Simulation summary

When the silver copper ruthenium oxide Ag₂CuRuO₄ in P2/m, monoclinic (temperature: 300, mass of: Ru, mass: 54.9) is calculated with Boltzmann equation in r2SCAN+U, with Ru's mass set to 54.9 (remark: without scattering by spins), the directionally averaged κ_L at 300 K from the r2SCAN+U phonon BTE with one element's mass altered is 5.15 W m⁻¹ K⁻¹, the κ_L along the highest-κ_L direction with one element's mass modified (BTE, r²SCAN+U, 300 K) is 6.53 W m⁻¹ K⁻¹, the smallest principal value of the lattice thermal conductivity tensor at 300 K from the Boltzmann transport equation with r²SCAN+U and a modified mass for one element is 3.65 W m⁻¹ K⁻¹, the ratio of κ_ph in the most conductive direction to that in the least conductive at 300 K with one element assigned a different mass (BTE, r2SCAN with Hubbard U) is 1.79, the average isotopically pure lattice thermal conductivity at 300 K (BTE, r2SCAN+U, atomic mass of one element modified) is 5.19 W m⁻¹ K⁻¹ and the a-axis lattice thermal conductivity at 300 K (BTE, r2SCAN+U, atomic mass of one element modified) is 3.96 W m⁻¹ K⁻¹.

When FeCrTeO6 in P42nm (temperature: 300, mass of: Te, mass: 54.0) is calculated with Boltzmann equation in r2SCAN+U, with Te's mass set to 54 (remark: without scattering by spins), the directionally averaged κ_L at 300 K from the r2SCAN+U phonon BTE with one element's mass altered is 26.86 W m⁻¹ K⁻¹, the κ_L along the highest-κ_L direction with one element's mass modified (BTE, r²SCAN+U, 300 K) is 30.62 W m⁻¹ K⁻¹, the smallest principal value of the lattice thermal conductivity tensor at 300 K from the Boltzmann transport equation with r²SCAN+U and a modified mass for one element is 24.98 W m⁻¹ K⁻¹, the ratio of κ_ph in the most conductive direction to that in the least conductive at 300 K with one element assigned a different mass (BTE, r2SCAN with Hubbard U) is 1.23, the average isotopically pure lattice thermal conductivity at 300 K (BTE, r2SCAN+U, atomic mass of one element modified) is 27.15 W m⁻¹ K⁻¹ and the a-axis lattice thermal conductivity at 300 K (BTE, r2SCAN+U, atomic mass of one element modified) is 24.98 W m⁻¹ K⁻¹.

We ran Boltzmann equation in r2SCAN+U, with O's mass set to 27 on delafossite CrCuO₂ (temperature: 300, grain: 20, mass of: O, mass: 27.0) (remark: without scattering by spins) and found that its directionally averaged κ_L at 300 K from the r2SCAN+U phonon BTE with one element's mass altered is 54.83 W m⁻¹ K⁻¹, its κ_L along the highest-κ_L direction with one element's mass modified (BTE, r²SCAN+U, 300 K) is 58.41 W m⁻¹ K⁻¹, its smallest principal value of the lattice thermal conductivity tensor at 300 K from the Boltzmann transport equation with r²SCAN+U and a modified mass for one element is 53.03 W m⁻¹ K⁻¹, its ratio of κ_ph in the most conductive direction to that in the least conductive at 300 K with one element assigned a different mass (BTE, r2SCAN with Hubbard U) is 1.10, its average isotopically pure lattice thermal conductivity at 300 K (BTE, r2SCAN+U, atomic mass of one element modified) is 56.23 W m⁻¹ K⁻¹ and its a-axis lattice thermal conductivity at 300 K (BTE, r2SCAN+U, atomic mass of one element modified) is 53.03 W m⁻¹ K⁻¹.

When the calcium vanadium oxide Ca₂VO₃ in P-3m1, trigonal (temperature: 300, mass of: V, mass: 180.0) is calculated with Boltzmann equation in r2SCAN+U, with V's mass set to 180 (remark: without scattering by spins), the directionally averaged κ_L at 300 K from the r2SCAN+U phonon BTE with one element's mass altered is 16.97 W m⁻¹ K⁻¹, the κ_L along the highest-κ_L direction with one element's mass modified (BTE, r²SCAN+U, 300 K) is 19.16 W m⁻¹ K⁻¹, the smallest principal value of the lattice thermal conductivity tensor at 300 K from the Boltzmann transport equation with r²SCAN+U and a modified mass for one element is 12.57 W m⁻¹ K⁻¹, the ratio of κ_ph in the most conductive direction to that in the least conductive at 300 K with one element assigned a different mass (BTE, r2SCAN with Hubbard U) is 1.52, the average isotopically pure lattice thermal conductivity at 300 K (BTE, r2SCAN+U, atomic mass of one element modified) is 17.45 W m⁻¹ K⁻¹ and the a-axis lattice thermal conductivity at 300 K (BTE, r2SCAN+U, atomic mass of one element modified) is 19.16 W m⁻¹ K⁻¹.